formula; system; theory; remark; result
a-InGaZnO (In:Ga:Zn = 1:4:1); "O atom (bonded to 2 Ga and 1 Zn; 3.99 Å from the defect) at an O vacancy holding one H (charge -1; as H on metal; the missing O was bonded to 1 In and 2 Ga; nearest metals Ga at 1.8 Å, Ga at 2.0 Å, In at 2.5 Å, Zn at 3.3 Å and Ga at 3.4 Å)"; HSE06 on r2SCAN geometries; "such values missed their lab check; a learned potential made the glass; it may ionize in a larger cell; metals trap two of the electrons, and in HSE06 such forms are almost never as stable as charge +1"; ¹⁷O C_Q 5.82 MHz
Ga-Zn-O in the amorphous phase (Ga:Zn at. ratio 2:1); "O atom (bonded to 2 Ga and 1 Zn; 3.30 Å from the defect) at interstitial H (charge -1; as a hydroxyl; nearest metals Ga at 2.4 Å, Zn at 2.7 Å, Ga at 2.8 Å, Ga at 3.0 Å and Ga at 3.0 Å)"; DFT-r2SCAN; "such values missed their lab check; a learned potential made the glass; metals trap two of the electrons"; "¹⁷O C_Q 4.85 MHz; electric-field-gradient (EFG) asymmetry η 0.20"
a-InGaZnO (In:Ga:Zn = 1:1:2); "O atom (bonded to 1 In, 1 Ga and 1 Zn; 2.66 Å from the defect) at interstitial H (charge -1; as H on metal; nearest metals Ga at 1.6 Å, In at 2.2 Å, Zn at 2.6 Å, Zn at 2.7 Å and Ga at 3.6 Å)"; LAK on r2SCAN geometries; "such values missed their lab check; a learned potential made the glass; usually not the lowest form at this charge; includes a lasting rearrangement of the glass"; ¹⁷O C_Q 3.90 MHz
In-Zn-O in the amorphous phase (In:Zn at. ratio 2:1); "O atom (bonded to 2 In and 1 Zn; 2.88 Å from the defect) at an O vacancy holding one H (charge +1; as H on metal; the missing O was bonded to 3 In and 1 Zn; nearest metals In at 1.9 Å, In at 2.3 Å, In at 2.3 Å, Zn at 2.7 Å and In at 3.3 Å)"; HSE06 on r2SCAN geometries; "such values missed their lab check; a learned potential made the glass"; ¹⁷O C_Q 4.21 MHz